First-principles data

- Np₂URb₃S₆ in C2/m, No. 12: r²SCAN+rVV10 conduction-band effective mass 0.36 m0
- IrYCaGe₂ in C2/m, No. 12: r²SCAN principal EFG component Vzz at the Ca site -1.06 ×10²¹ V/m², EFG asymmetry parameter η at the Ca site 0.40, Ca NQCC (absolute value) 1.04 MHz, maximum calcium nuclear quadrupole resonance (NQR) frequency 0.220 MHz, principal EFG component Vzz at the Y site -4.19 ×10²¹ V/m², EFG asymmetry parameter η at the Y site 0.18
- IrSm₂K₂O₇ in R3̄c, No. 167: r²SCAN splitting between the top valence band and the next same-spin band 0.00 eV
- IrTe₆Cl₃ in R3̄c, No. 167: r²SCAN+rVV10 shifted to the HSE06 gap calculated energy difference ΔE (absorption onset minus band gap) 0.33 eV, direct absorption onset at α = 10 μm⁻¹ 2.37 eV, coefficient of direct absorption for 589 nm light 3.4 per μm, ideal solar conversion efficiency of a 0.5 micron thick PV cell without phonon-assisted absorption 17.9 %
- Zn₃Ni₄Si in P4/mmm, No. 123: r²SCAN atomic volume 11.4 A^3/atom
- MgNa₂P₂O₇ in R32, No. 155: r²SCAN with spin–orbit coupling r2SCAN band gap with spin-orbit coupling 5.08 eV
- Rb₂Cs₃Cl₃F₂ in I4/mmm, No. 139: r²SCAN with spin–orbit coupling spin-splitting energy ΔE (VB) 0.00 meV, linear-in-k valence-band spin-splitting parameter 0.00 eV Å, spin-orbit-induced spin splitting in the conduction band 0.00 meV, spin-splitting coefficient αCB 0.00 eV Å
- EuMnOTe2 in C2/m: r²SCAN E_form -1.60 eV per atom
- SnAl₃Hf₁₂ in P4/mmm, No. 123: r²SCAN reflectance at 450 nm 54 %, reflectance at 550 nm 59 %, reflectance at 633 nm 57 %, reflectance at 650 nm 57 %
- Ba₃OSeS in P2₁/m, No. 11: r²SCAN+rVV10 shifted to the HSE06 gap calculated energy difference ΔE (absorption onset minus band gap) 0.28 eV, direct absorption onset at α = 10 μm⁻¹ 3.49 eV, coefficient of direct absorption for 589 nm light 0.00 per μm, ideal solar conversion efficiency of a 0.5 micron thick PV cell without phonon-assisted absorption 6.0 %
- CuTlLiF₆ in C2/c, No. 15: r²SCAN+U magnetization M 0.00 μB per atom
- La3Mg4 in I4/mmm: r²SCAN ε″ (interband, 0.5 eV) 58, ε″ (interband, 0.75 eV) 55, ε″ (interband, 1 eV) 43, ε″ (interband, 1.25 eV) 34, ε″ (interband, 1.5 eV) 29, ε″ (interband, 2 eV) 20
- Au₅Pt₅Ba₂ in Pmmm, No. 47: r²SCAN calculated energy gap 0.00 eV
- RbCuBeSe2 in Cmme: r²SCAN hole effective mass along a 0.30 m0, c-axis hole effective mass 1.3 m0, hole mass along the b-axis 6.8 m0
- NpPtMgO₆ in P3̄1c, No. 163: r²SCAN Nv at 300 K 2.6e+21 cm⁻³, splitting between the top valence band and the next same-spin band 0.00 eV, E_VBM − E_VBM(opposite spin) 0.06 eV
- InNaRb₂As₂ in Ibam, No. 72: r²SCAN with spin–orbit coupling spin-splitting energy ΔE (VB) 0.00 meV, linear-in-k valence-band spin-splitting parameter 0.00 eV Å, spin-orbit-induced spin splitting in the conduction band 0.00 meV, spin-splitting coefficient αCB 0.00 eV Å
- C10H6CrO5 in P-1: r²SCAN with spin–orbit coupling spin-splitting energy ΔE (VB) 0.00 meV, linear-in-k valence-band spin-splitting parameter 0.00 eV Å, spin-orbit-induced spin splitting in the conduction band 0.00 meV, spin-splitting coefficient αCB 0.00 eV Å
- Ba5Cr5O14 in C2/m: r²SCAN+U shifted to the HSE06 gap refractive index along the b axis at 589 nm 2.10, n (λ = 589 nm, E at 31° to a) 2.11, refractive index n for 589 nm light polarised at 32° to the c axis 2.74
- In₅NaS₈ in F4̄3m, No. 216: r²SCAN occupation n_5s per In atom 0.9, occupied In 5s band centre relative to the VBM -5.48 eV, occupation n_5p per In atom 1.5, occupation n_3p per S atom 4.7, occupied S 3p band centre relative to the VBM -1.74 eV
- SrCuZnAl in R3m: r²SCAN Cu NQCC (absolute value) 21.8 MHz, maximum copper nuclear quadrupole resonance (NQR) frequency 10.9 MHz, principal EFG component Vzz at the Zn site 7.38 ×10²¹ V/m², EFG asymmetry parameter η at the Zn site 0.00, Zn NQCC (absolute value) 21.8 MHz, maximum zinc nuclear quadrupole resonance (NQR) frequency 6.53 MHz
- Hf2CoRhSb2 in Pm, 121Sb Mössbauer spectrum: r²SCAN site-averaged isomer shift δIS (rel. to InSb) 2.91 mm/s
- pyrite-type ruthenium dioxide: r²SCAN CIELAB lightness 70, a* coordinate in CIELAB color space 9, color parameter b* 33, chroma (C*ab) 34
- Rb₂SbBr₅ in I4mm, No. 107: r²SCAN+rVV10 nearest-neighbour Sb–Br distance 2.51 Å, nearest-neighbour Rb–Br distance 3.62 Å
- LaFe₄Cm₃O₁₂ in Pm, No. 6: r²SCAN+U Nv at 300 K 4.8e+20 cm⁻³, splitting between the top valence band and the next same-spin band 0.00 eV, E_VBM − E_VBM(opposite spin) 0.05 eV